Calculated properties

With rev-vdW-DF2, we obtain for Ni(PF₃)₃* on NiSi(010) (Ni/Si termination, cell with b < a < c) (remark: the surface itself rearranges) a shortest bond from adsorbate Ni to surface Si of 2.30 Å, a shortest bond from adsorbate Ni to surface Ni of 2.62 Å, a longest Ni-P bond length within the adsorbate of 2.12 Å and a longest F-P bond length within the adsorbate of 1.59 Å.